formula	symmetry	case	functional	result
MoGa<sub>3</sub>O<sub>6</sub>	Ia-3	-	HSE06 hybrid DFT	computed energy band gap 2.22 eV
Cr<sub>5</sub>O<sub>12</sub>	R-3c	-	HSE06 hybrid DFT	computed energy band gap 3.19 eV
CrInF<sub>6</sub>	R-3	-	derived from VASP (r2SCAN) and from the RPA on formation and cohesion (on r2SCAN's orbitals)	formation energy difference (RPA − DFT) 0.18 eV atom⁻¹
Al<sub>2</sub>GaMnTi<sub>4</sub>	Pmmm	-	r2SCAN meta-GGA	cell volume per atom 16.0 A^3/atom
MnZrSi	Pnma	double counting: fixed, kelvin: 600	PBEsol+DMFT at 600 K with a fixed double counting	magnetic-ion character at the poorer band edge in DMFT, set to 0 if gapless or if a wide band determines the gap 0.00 %; mean long-time local moment on manganese in dynamical mean-field theory 2.30 μ_B
ScFeSb<sub>2</sub>O<sub>6</sub>	Pcc2	-	r2SCAN+U+rVV10	density 5.31 g cm⁻³; energy above the convex hull of competing phases 60 meV/atom
Al<sub>2</sub>Fe<sub>2</sub>Si<sub>3</sub>	Im-3m	-	r2SCAN meta-GGA	density 4.56 g cm⁻³; energy above the convex hull of competing phases 301 meV/atom; E<sub>coh</sub> per atom 4.32 eV atom⁻¹; electronic DOS g(E<sub>F</sub>) 0.37 per eV per atom
CuPtTa	Pnma	(001) surface plane	r2SCAN meta-GGA	γ<sub>surf</sub> 2.15 J m⁻²